According to DFT-PBEsol, HfTi3Nb2Sb2 [Pmm2] has a net moment of 0.0 μB per atom.

According to DFT-r2SCAN, IrBi2 [P21/c] has a net moment of 0.0 μB per atom.

At the DFT-r2SCAN level, K13Sr6O6 [P4/mmm] shows a net moment of 0.0 μB per atom.

According to DFT-r2SCAN, Hf2CoCuSn2 [P-42c] has a net moment of 0.0 μB per atom.

At the DFT-r2SCAN level, Ga2Ge2Se [I41/amd] shows a net moment of 0.0 μB per atom.

At the DFT-r2SCAN level, Zn4GaAl [P-6m2] shows a net moment of 0.0 μB per atom.

According to r2SCAN+D4, Pt2Te3 [R-3m] has a net moment of 0.0 μB per atom.

At the DFT-r2SCAN level, SrRh2O4 [Pnma] shows a net moment of 0.0 μB per atom.

According to DFT-PBEsol, MnSiP5 [P1] has a net moment of 0.0 μB per atom.

According to DFT-r2SCAN, Sc3V5N [P4/mmm] (remark: the magnetic order is undecided) has a net moment of 0.0 μB per atom.

According to r2SCAN+rVV10, AlSiS3 [P-31m] has a net moment of 0.0 μB per atom.

According to DFT-r2SCAN, FeCoB2 [Pmmn] has a net moment of 0.5 μB per atom.

According to DFT-r2SCAN, CuAu2TaTe4 [P-42m] has a net moment of 0.0 μB per atom.

At the DFT-r2SCAN level, Y5NbMo2O16 [P2/c] shows a net moment of 0.0 μB per atom.

According to r2SCAN+rVV10, LiAl2AsSe2 [I-4m2] has a net moment of 0.0 μB per atom.

According to DFT-r2SCAN, wurtzite BSb has a net moment of 0.0 μB per atom.